silver tetraiodomercurate (space group #115); r2SCAN+rVV10; mass density 6.25 g/cm^3; energy above the lowest-energy combination of other phases 4 meV atom⁻¹; E_coh 2.13 eV/atom [lab value: Ag2HgI4 (α (tetragonal)): density 6.02 g/cm³]
Na2PdO3 (space group #12); Boltzmann equation in r2SCAN; average κL at 300 K (BTE, r2SCAN) 11.33 W m-1 K-1
Li3Sc3AlGe2 (space group #189); PBEsol with the coupling to phonons; electronic heat capacity coefficient γel 5.14 mJ/(mol K²)
Co3ScO6 (space group #12); r²SCAN; mass density 5.33 g/cm^3; energy above the lowest-energy combination of other phases 37 meV atom⁻¹; E_coh 5.45 eV/atom
Cd2BeO3 (space group #36); HSE06; calculated bandgap 2.19 eV
Li5AsSe4Br2 (space group #38); HSE06; net spin moment 0.00 Bohr magnetons per atom
Sm2VO4(PO4) (space group #12), temperature: 300, mass of: V, mass: 181.0; Boltzmann equation in r2SCAN, with V's mass set to 181; relative coherence contribution to the lattice thermal conductivity at 300 K (BTE, r2SCAN, one element's mass changed) 4 %; r2SCAN BTE 4ph share of heat-carrying phonon scattering at T = 300 K with mass substitution on one element 6 %; κ-weighted median phonon MFP at 300 K with mass substitution on one element (Boltzmann transport, r2SCAN meta-GGA) 46.2 nm; BTE-calculated LTC along the a axis at 300 K using r2SCAN with one element assigned a different mass 6.67 W m-1 K-1; r2SCAN lattice thermal conductivity κ_lat in the b direction at 300 K from the Boltzmann transport equation with one element's mass altered 5.52 W m-1 K-1; r²SCAN Boltzmann transport lattice thermal conductivity κ_lat along c at 300 K with an artificial mass for one element 7.69 W m-1 K-1
TlNbO4 (space group #13); r²SCAN; ε∞ 5.85; minimum optical vibrational frequency 84 1/cm; highest phonon frequency at Γ with the non-analytical term correction 792 1/cm